When one HCl molecule in amorphous Si₃₆N₂₂C₂₈H₅₄ (SiCN:H, [H] = 39 at.%) (TS, bottleneck of a single cell, ring of 13 Si + 10 C + 3 N, center 1.73 Å from nearest unperturbed host atom, min. contact H–H 1.98 Å) is calculated with r2SCAN+rVV10 (remark: the glass is a bond-switching model; for the intact gas, which may also react with the glass), the ω_harm of the guest (highest mode, fixed host) is 2810 cm-1, the 2nd highest harmonic vibrational wavenumber of the guest in the rigid glass is 450 cm-1, the 3rd highest guest harmonic frequency in the frozen-host approximation is 310 cm-1, the 4th highest harmonic frequency of the guest (host atoms fixed) is 200 cm-1 and the 5th highest harmonic frequency of the guest (host atoms fixed) is 150 cm-1.
When an α-PbO₂-type TiO₂ supercell (8 formula units) containing 1 Y_Ti and 1 Cl_O substitutional defects (most stable configuration found, fully relaxed cell, P1 symmetry) is calculated with r2SCAN+rVV10 (remark: not checked against measurements; the α-PbO2-type cell is partly reconstructed; functionals give different forms of the α-PbO2-type cell; the α-PbO2-type cell's phonons weren't tested), the average Y–ligand bond length is 2.284 angstrom, the ECoN(Y) is 5.9, the average Ti–ligand bond length is 1.917 angstrom and the ECoN(Ti) is 4.8.
When the gas-phase ligand-exchange reaction MoCl₅ + SiH(CH₃)₃ → MoHCl₄ + SiCl(CH₃)₃ is calculated with ωB97X-D3(BJ), the Mo-H distance (new bond, first product) is 1.64 angstrom, the first-product Mayer bond order for the newly created Mo–H bond is 0.92, the Hirshfeld charge of Mo in the first product is 0.61 e, the newly formed Si–Cl bond distance in product 2 is 2.08 angstrom, the Si–Cl Mayer bond order in the second product (new bond) is 1.09 and the Hirshfeld charge on Si in the second product is 0.39 e.
We ran B2GP-PLYP-D3(BJ)//ωB97X-D3(BJ) on the gas-phase dissociative ionization e⁻ + GaCl(NH3) → Ga(NH3) + Cl⁺ + 2 e⁻ (remark: not checked against measurements) and found that its reaction threshold energy from thermochemistry at 0 K is 17.66 eV.
When the breaking of the Si-N bond by H₂PO₄⁻(aq) in SiN_x modeled as the cluster Si(OH)₃-N(SiH₃)₂ (3 added explicit waters, c(etchant) = 1 mol/L, along the associative path) is calculated with PBE0-D3(BJ)/SMD//B3LYP-D4 (remark: this method missed its lab check), the G_rel of the reactant complex (RC) at 25 °C, with the infinitely separated reactants set to zero is 1.8 kJ/mol, the activation free energy from the separated reactants to the first transition state (Si–O bond formation) at 25 °C is 39.6 kJ/mol, the Gibbs free energy of the first intermediate (adduct) relative to the separated reactants at 25 °C is 36.7 kJ/mol, the G(TS2) − G(separated reactants) for H transfer at 25 °C is 62.1 kJ/mol, the Gibbs free energy change from the separated reactants to the second intermediate, an adduct, at 25 °C is 26.7 kJ/mol and the G(TS3, Si-N breaking) − ΣG(isolated reactants) at 25 °C is 28.4 kJ/mol.
When Ag on Pd's site beside a vacancy of Se in free-standing monolayer PdSe2 (pentagonal) is calculated with hybrid DFT (HSE06) (remark: a hybrid suits the metal reservoir poorly; not checked against measurements), the formation energy when neutral (from fcc Ag, fcc Pd and solid Se) is 3.26 eV.
We ran rev-vdW-DF2 on r2SCAN+rVV10 geometries on one He atom in sp²-bonded amorphous phase of BN (energetically preferred site in one glass model, centered 3.14 Å from the nearest atom of the unperturbed network, closest approach He–B at 3.14 Å) (remark: not checked against measurements; the glass is a bond-switching model) and found that its insertion energy (from the gas phase, negative when bound) is -0.06 eV.
When the gas-phase addition RuO4 + Si2H6 → RuO2(SiH3O)2 is calculated with ωB97X-D3(BJ), the Hirshfeld charge on Ru in the product is 0.93 e, the Hirshfeld charge on the less positive Si at the reaction site in the product is 0.36 e and the Hirshfeld charge on the more positive Si at the reaction site in the product is 0.39 e.
When the reaction O-H* + Hf(MeCp)2Me2 → O-Hf(MeCp)Me2* + MeCpH (Hf(MeCp)2Me2 = dimethylbis(methylcyclopentadienyl)hafnium) on amorphous Al₂O₃ with 7.2 OH/nm² (at a gas pressure of 10 Pa, in a 2.22 nm² simulation cell) is calculated with transition-state theory on r2SCAN+rVV10 (remark: this method missed its lab check on sticking probabilities; includes a surface proton's move; one patch of a glass that a learned potential made; the slab has a lower form; with estimated vibrations), the log10(net TOF / s⁻¹) at 150 °C, without competing reactions is -0.9, the log10(net TOF / s⁻¹) at 250 °C, without competing reactions is -1.3, the log10(net TOF / s⁻¹) at 350 °C, without competing reactions is -1.6 and the log10(net TOF / s⁻¹) at 450 °C, without competing reactions is -1.8.
When the gas-phase reaction GeEtCl3 → GeCl3 + Et is calculated with CCSD(T)//PBE0-D3(BJ), the bond dissociation enthalpy at 298 K is 328.8 kJ/mol.
We ran ωB97M-V//ωB97X-D3(BJ) on the gas-phase dissociation Mo(C2H4)(CO) → Mo(C2H4) + CO (remark: not checked against measurements; a ground state's spin is unsure) and found that its BDE(0 K) is 1.08 eV.
When a Si atom (bonded to 1 H at 1.49 Å, 2 O at 1.62 to 1.64 Å and 1 Si at 2.48 Å; bonded to the added H; 0.1 Å into the Si from the interface) at interstitial H (charge 0; spin moment 1 μB; 0.4 Å into the Si from the interface) in a stack of Si₄O₅N₂/Si(001) is calculated with hybrid DFT (HSE06) (remark: one small model of the interface), the net charge on Si from ground-state IAO population analysis is 1.19 e.
When the gas-phase reaction Ru(triaz)3 → Ru(triaz)2 + triaz (triaz: 1,3-diisopropyltriazenido) is calculated with r2SCAN-D4//PBE0-D3(BJ) (remark: not checked against measurements), the bond dissociation enthalpy at 298 K is 303.8 kJ/mol.
We ran optB88-vdW//r2SCAN+rVV10 on the reaction [C5H7O2]* + HfCp2Cl2 → Cl* + [C5H7O2]Hf(C5H5)2Cl* (HfCp2Cl2 = dichlorobis(cyclopentadienyl)hafnium) at a full inhibitor layer of acetylacetone (enol) (bound by Hacac → C5H7O2* + ½ H2; 2.5 per nm²) on clean Ru(0001) surface (cell footprint 1.57 nm²) (remark: not checked against measurements; an unconfirmed saddle) and found that its transition-state level, with the zero of energy at the separated reactants is -0.03 eV and its activation barrier relative to the adsorbed state is 1.09 eV.
We ran r2SCAN+rVV10 on the etch step *Ir + *Cl → IrCl(g) (the Ir is an adatom, and takes Cl from the terrace) on Ir(111) with 1.0×10¹⁴ cm⁻² Cl adsorbed on the terrace (simulation cell with a 1.02 nm² cross-section parallel to the surface) (remark: the saddle may be that of another motion) and found that its Ir-Cl separation at the saddle point (bond formed in the reaction) is 3.37 angstrom, its Ir–Cl separation at the saddle point (shortest of 3 bonds broken in the reaction) is 2.38 angstrom, its Ir–Cl separation at the saddle point (longest of 3 bonds broken in the reaction) is 3.23 angstrom and its lower limit of the imaginary vibrational frequency at the transition state is 95 cm-1.
When a Ga dangling bond (two As and one O neighbours) near the interface of Al₂O₃ on Ga-terminated GaAs(001) (0.5 Å into the GaAs from interface 2, the lower cation-terminated (001) face of GaAs against Al2O3, total charge 0, reaction: among the atoms of Ga• + HCl, a step that breaks Ga-As, O-Al, O-Al and O-H and forms Ga-H, Al-O and O-Al) is calculated with HISS (remark: one path at one site in one model; an end point may not be fully relaxed; may include a change elsewhere in the stack; the path dips below its end; not checked against measurements), the formation energy of the final state from the neutral dangling bond and gas-phase HCl is -0.16 eV.
When interstitial O in AuAl (space group P21/m) (cell with β = 92°) is calculated with DFT (r2SCAN) (remark: not checked against measurements; a host atom left its site as it relaxed), the formation energy above that of the most favorable O site, at the Au-rich extreme where the formation energy of a native defect falls to zero is 0.59 eV, the formation energy above that of the most favorable O site, at the Al-rich extreme where the formation energy of a native defect falls to zero is 1.56 eV and the formation energy relative to the most stable O site, at the midpoint of the chemical potential range is 1.08 eV.
We ran PBEsol on rescaled r2SCAN geometries on the H-N interstitial pair in Cu (space group Fm3̄m) (108 atoms in the defect-free supercell) (remark: not checked against measurements) and found that its binding energy (most stable structure identified, positive for attraction and negative for repulsion) is 0.006 eV.
When a H interstitial defect (Hᵢ) in AlAs (charge -1, atom: As with 4 Al at 2.41 to 2.44 Å, 2.8 Å from the defect) is calculated with r2SCAN ΔSCF (remark: such values missed their lab check), the As 3d core-level binding energy shift from the defect-free crystal is -0.59 eV, the initial-state contribution to the As 3d core-level shift relative to the perfect crystal is -0.57 eV and the ΔE_B(As 3d) due to final-state effects (vs. the pristine host) is -0.02 eV.
When H2O adsorbed on a full inhibitor layer of trichloro(propyl)silane (bound by Si(nPr)Cl3 + H* → SiC3H7Cl2* + HCl; 2.5 per nm²) on amorphous HfO₂ with 6.7 OH/nm² (at a gas pressure of 10 Pa, in a 1.19 nm² simulation cell) is calculated with transition-state theory on r2SCAN+rVV10 (remark: this method missed its lab check on layers' densities and losses; one patch of a glass that a learned potential made), the log10 θ_eq of the intact molecule at 250 °C, neglecting reactions is -4.4.
We ran DFT (LDA) on Sr-site-substituted SrTiO₃ in the perovskite structure (1 Ba per 4 f.u.) ((111) film clamped to the lattice of SrRuO3, space group Pm, pseudocubic axes a ≤ b ≤ c, single domain at 0 K and fixed strain) (remark: the same calculation in r2SCAN+rVV10 missed its lab check; a very soft mode makes the permittivity uncertain normal to the film; functionals disagree over twofold along one direction; functionals disagree on how polar it is; for one orientation of the dopants; the cell is polar, so this may be a frozen ferroelectric's response; its symmetry isn't settled; omits the quantum motion that keeps real SrTiO3 non-polar) and found that its orientationally averaged static dielectric constant is 940, its out-of-plane static dielectric constant is 840, its static dielectric tensor component ε_aa is 1900, its static relative permittivity along the b axis is 466 and its static dielectric constant along c is 466.
We ran rev-vdW-DF2 on the surface reaction MoCl₅* + H* → MoCl₄* + HCl* on the Si-terminated (112) surface of tetragonal MoSi₂ (remark: this method missed its lab check; only an estimate, as no saddle converged) and found that its reaction barrier referenced to the separately adsorbed reactants is 1.89 eV.
We ran PBEsol ΔSCF on r2SCAN geometries on a Zr atom (bonded to 7 O at 2.12 to 2.38 Å; 3.3 Å into the monoclinic ZrO2(010) from the electrode's outer plane) in a stack of monoclinic ZrO2(010) between TiN(001) electrodes with 5.5 more O per nm² (remark: atoms' shifts narrowly missed their lab check; one small model of the interface; a final state screened by an electron from the metal, up to 1 eV under the poorly screened one; the oxide's binding energies are probably too high) and found that its Zr 3d XPS binding energy difference (solid vs. Fermi level minus gas-phase ZrF₄ vs. vacuum level) is -8.91 eV.
When Tl₂Au (space group I4/mcm) (r2SCAN-relaxed structure) is calculated with PBEsol + Boltzmann transport with a constant relaxation time (remark: the same calculation in r2SCAN missed its lab check on Hall coefficients for a constant mean free path), the ordinary low-field Hall coefficient R_H for B ∥ a at 295 K (negative for electrons) is -4.09 ×10⁻¹⁰ m³/C, the normal Hall coefficient at 295 K in a weak magnetic field parallel to c (negative for n-type conduction) is -0.467 ×10⁻¹⁰ m³/C and the directional mean of the ordinary Hall coefficient for ω_cτ ≪ 1 at 295 K (R_H < 0 for electrons) is -2.88 ×10⁻¹⁰ m³/C.